DFT results

formula	symmetry	system	functional	remark	result
cubic Al2 Au1	No. 225	unsupported 2.9-nm-thick nanosheet with (100) faces, made, 19 atomic layers, symmetric Al termination	PBEsol on rescaled r2SCAN geometries	not checked against measurements	E − E$_{bulk}$ per atom (0 K, μ of excess atoms set to that of metallic Al) 0.127 eV atom⁻¹; surface energy per nominal area at 0 K (excess atoms referenced to Al metal) 1.64 J/m²
tetragonal N1 W2	No. 141	isolated [100] nanowire with a diameter of 0.57 nm, made, W$_{6}$N$_{3}$ per period, 9 atoms in total	RPBE on rescaled r2SCAN geometries	not checked against measurements; partly reconstructed from the ideal cut	energy per atom relative to the bulk crystal at 0 K 1.096 eV atom⁻¹; excess energy per unit nominal surface area at 0 K 2.03 J/m²
trigonal N1 Ta2	No. 164	unsupported 0.71-nm-thick nanosheet with (10$\bar{1}$0) faces, made, 8 atomic layers, symmetric Ta termination, as-cut d$_{12}$ = 0.89 Å to the subsurface Ta layer	RPBE on rescaled r2SCAN geometries	not checked against measurements	E − E$_{bulk}$ per atom (0 K, μ of excess atoms set to that of metallic Ta) 0.588 eV atom⁻¹; surface energy per nominal area at 0 K (excess atoms referenced to Ta metal) 2.46 J/m²
hexagonal Ti	No. 194	isolated [2$\bar{1}$$\bar{1}$0] nanowire with a diameter of 0.61 nm, made, 5 atoms per unit cell	RPBE on rescaled r2SCAN geometries	not checked against measurements; partly reconstructed from the ideal cut	energy per atom relative to the bulk crystal at 0 K 1.346 eV atom⁻¹; excess energy per unit nominal surface area at 0 K 1.87 J/m²
cubic N1 Ta1	No. 225	unsupported 1.09-nm-thick nanosheet with (110) faces, made, number of atomic layers N = 7	DFT-r2SCAN	not checked against measurements; magnetic here, unlike the bulk, perhaps spuriously	energy per atom relative to the bulk crystal at 0 K 0.209 eV atom⁻¹; excess energy per unit nominal surface area at 0 K 1.71 J/m²
Ta2Si	I4/mcm	free-standing 0.65 nm diameter [110] nanowire, 18 atoms per repeat, as Ta12Si6	RPBE on rescaled r2SCAN geometries	not checked against measurements	energy per atom relative to the bulk crystal at 0 K 1.622 eV atom⁻¹; excess energy per unit nominal surface area at 0 K 2.58 J/m²
orthorhombic Si2 Ti1	No. 63	unsupported 1.78-nm-thick nanosheet with (001) faces, made, number of atomic layers N = 10	DFT-r2SCAN	not checked against measurements	energy per atom relative to the bulk crystal at 0 K 0.163 eV atom⁻¹; excess energy per unit nominal surface area at 0 K 1.64 J/m²
cubic Al1 Sc1	No. 221	isolated [110] nanowire with a diameter of 0.64 nm, made, Al$_{4}$Sc$_{4}$ per period, 8 atoms in total	RPBE on rescaled r2SCAN geometries	not checked against measurements	energy per atom relative to the bulk crystal at 0 K 1.061 eV atom⁻¹; excess energy per unit nominal surface area at 0 K 1.39 J/m²
trigonal Al3 Pt2	No. 164	isolated [0001] nanowire with a diameter of 0.62 nm, made, Al$_{6}$Pt$_{4}$ per period, 10 atoms in total	RPBE on rescaled r2SCAN geometries	not checked against measurements	energy per atom relative to the bulk crystal at 0 K 0.920 eV atom⁻¹; excess energy per unit nominal surface area at 0 K 1.41 J/m²
tetragonal Al3 Zr1	No. 139	unsupported 2-nm-thick nanosheet with (101) faces, made, D0_23 structure, 41-layer slab, both surfaces Al-terminated, cut plane 0.49 Å above the next Al layer	PBEsol on rescaled r2SCAN geometries	not checked against measurements	E − E$_{bulk}$ per atom (0 K, μ of excess atoms set to that of metallic Al) 0.208 eV atom⁻¹; surface energy per nominal area at 0 K (excess atoms referenced to Al metal) 1.95 J/m²
orthorhombic Si2 Zr1	No. 63	unsupported 0.73-nm-thick nanosheet with (001) faces, made, number of atomic layers N = 4	RPBE on rescaled r2SCAN geometries	not checked against measurements	energy per atom relative to the bulk crystal at 0 K 0.392 eV atom⁻¹; excess energy per unit nominal surface area at 0 K 1.36 J/m²
TiAl	P4/mmm	free-standing 1.14 nm diameter [110] nanowire, indices of the four-atom cell, 18 atoms per repeat, as Al9Ti9	DFT-r2SCAN	not checked against measurements; magnetic here, unlike the bulk, perhaps spuriously	energy per atom relative to the bulk crystal at 0 K 0.703 eV atom⁻¹; excess energy per unit nominal surface area at 0 K 2.01 J/m²